Calculated properties

[HSE06] Sr2ZrPt3Sb4 (P-4m2), +2.4% biaxial strain in the (001) plane: calculated bandgap energy = 0.00 eV
[SCAN0] Hf3ZrS8 (R-3m), +3.6% uniaxial strain along [1-100] (remark: doubtful: the step to a band edge, which was taken from another method's bands, may not hold here): calculated bandgap energy = 2.71 eV
[HSE06] Ga2S2Te (I4_1md), +0.5% uniaxial strain along [100]: calculated bandgap energy = 3.08 eV
[HSE06] Hf2TaPtS8 (P3m1): calculated bandgap energy = 0.00 eV